Computed values

compound; symmetry; system; method; remark; result
Ta3VN4O4; Cm; +3% uniaxial strain along [010]; r2SCAN meta-GGA; -; "elastic strain energy 9.858 meV/atom; applied uniaxial stress (σ > 0 for tension) 8.382 GPa"
Cd2SSe; No. 115; ε_[100] = -2%, uniaxial; PBEsol+D3; -; "elastic strain energy 1.522 meV/atom; applied uniaxial stress (σ > 0 for tension) -0.938 GPa"
AuAgPb3 intermetallic; No. 5; under uniaxial strain of -4.5% in the [001] direction, other dimensions fixed; r2SCAN meta-GGA; doubtful; elastic strain energy 9.905 meV/atom
C15 Laves phase Pd2Ba; -; (001) in-plane biaxial strain of +2.4%, no out-of-plane cell relaxation; r2SCAN meta-GGA; -; "elastic strain energy 11.98 meV/atom; mean in-plane normal stress in the tension-positive convention 3.660 GPa"
Yb2SO; P4/mmm; -1% biaxial strain in the (001) plane; DFT (PBE); 4f levels left out; "elastic strain energy 2.427 meV/atom; mean in-plane normal stress in the tension-positive convention -2.197 GPa"
alpha-La2S3; -; biaxial ε∥ = +1.5%, (001) plane; DFT-LDA; -; "elastic strain energy 4.287 meV/atom; mean in-plane normal stress in the tension-positive convention 2.108 GPa"
Ge3Si; No. 166; biaxial ε∥ = +0.5%, (0001) plane; GFN1-xTB (tight binding); -; "elastic strain energy 0.513 meV/atom; mean in-plane normal stress in the tension-positive convention 0.707 GPa"
BiFe2AlO6 (bismuth iron aluminum oxide); No. 146; biaxial ε∥ = -0.8%, (0001) plane; PET-OMat-S (machine-learned potential); -; "elastic strain energy 1.506 meV/atom; mean in-plane normal stress in the tension-positive convention -2.651 GPa"
cubic TiSrO3; No. 221; ε_[001] = -2%, uniaxial; DFT (PBEsol); -; "elastic strain energy 4.941 meV/atom; applied uniaxial stress (σ > 0 for tension) -6.649 GPa"
lonsdaleite (C); No. 194; (10-10) in-plane biaxial strain of -4.5%, no out-of-plane cell relaxation; DFT (PBE); -; "elastic strain energy 102.0 meV/atom; mean in-plane normal stress in the tension-positive convention -69.31 GPa"
CuInW2O8 (copper indium tungsten oxide); No. 3; ε_[001] = -1%, uniaxial; DFT (PBE); -; "elastic strain energy 0.624 meV/atom; applied uniaxial stress (σ > 0 for tension) -1.666 GPa"
Sb2Se2Te; No. 166; (0001) in-plane biaxial strain of +2%, no out-of-plane cell relaxation; PBE+D3(BJ); -; "elastic strain energy 7.264 meV/atom; mean in-plane normal stress in the tension-positive convention 2.045 GPa"